hexagonal Ru (P6_3/mmc), Al_Ru-B_i pair, 96-site supercell
functional: RPBE on rescaled r2SCAN geometries
remark: not checked against measurements; the interaction reaches far, so further shells and periodic images may matter; only an order of magnitude, with no vibrational entropy
log10 of the equilibrium pairing constant (the pairs' concentration over the product of the lone atoms', all per host atom, in dilute solution at 100 °C): 2.6
log10 of the equilibrium pairing constant (the pairs' concentration over the product of the lone atoms', all per host atom, in dilute solution at 400 °C): 2.0